crystal; symmetry; system; method; remark; result
1T-hafnium disulfide; -; 2D form, 4-layer; LAK; -; electron affinity (EA) 5.11 eV
rock-salt lithium chloride; -; (110) slab, 20.0 Å slab; GGA-PBE; -; ionization potential 6.78 eV
Fe3Co2Ni; P4/mmm; (110) surface, 8.0 Å film; vdW-DF; -; total magnetic moment per atom 2.07 Bohr magnetons per atom
Sn2GeSeTe2; P3m1, No. 156; (11-20) slab, 4.3 Å slab; GGA-PBEsol; -; "nearest-neighbor distance averaged over all atoms 2.748 Å; height difference between the highest and lowest nuclei in the film 2.188 Å; shortest nearest-neighbor distance 2.536 Å"
CSi5; C2/m, No. 12; -; GGA-PBE; -; DOS within ~0.4 eV of E_F 0.139 states/eV per atom
ScGaO3; Pnma, No. 62; -; r2SCAN meta-GGA; -; ΔE_f -2.95 eV/atom
SrSi2; P4132; (001) surface, 6.5 Å film; r2SCAN meta-GGA; -; "nearest-neighbor distance averaged over all atoms 2.625 Å; height difference between the highest and lowest nuclei in the film 5.191 Å; shortest nearest-neighbor distance 2.335 Å"
CaSb2 (calcium diantimonide); P21/m, No. 11; Ge_Sb center (6-fold site), site fraction 1/16; GGA-PBEsol; -; "lattice parameter a 4.538 Å; unit-cell edge length b 4.256 Å; c-axis length 8.637 Å; average distance from the impurity site to the 6 nearest atoms 3.021 Å; change in average atomic volume -1.003 %"
In2Ga2Se3Te; P3m1, No. 156; Vac_Te^0 center, 32-atom supercell, -3% in-plane biaxial strain, (0001)-oriented in the ordered crystal's frame; PBE+D3(BJ); -; "mean radial displacement of the defect's first coordination shell (positive outward) -0.351 Å; maximum host-atom displacement Δr_max 0.365 Å"
Ti2RuCu; P4/mmm, No. 123; (110) slab, 4.3 Å slab; r2SCAN meta-GGA; -; "nearest-neighbor distance averaged over all atoms 2.487 Å; height difference between the highest and lowest nuclei in the film 2.162 Å; shortest nearest-neighbor distance 2.474 Å"
NaCl-type yttrium arsenide; -; (001) slab, 11.5 Å slab; r2SCAN meta-GGA; -; E_vac − E_F 3.89 eV
InGa2P3; P3m1, No. 156; (11-20) slab, 7.9 Å slab; GGA-PBEsol; -; ionization potential 5.32 eV
MgCdZnO3; Cm, No. 8; Cd_i^0 center, 36 atoms/cell; PBE+D3; -; "calculated largest energy gap near the Fermi level 0.566 eV; calculated E_gap (HOMO-LUMO) 0.000 eV"
tetradymite-type Sb2SeTe2; R-3m; sheet, 3 layers; PBE+D3(BJ); -; electron affinity (EA) 4.39 eV
WSTe; R3m, No. 160; 2D form, layer count 1; HSE06 hybrid DFT; doubtful; electron affinity (EA) 4.30 eV
ordered WS1.5Se0.5; P3m1, No. 156; W_i^0 center, (0001) biaxial strain ε = +1%, 24-atom cell, relative to the pure elements; PBE+rVV10L; doubtful: it includes the strain energy of another functional's geometry; ΔE_f 4.30 eV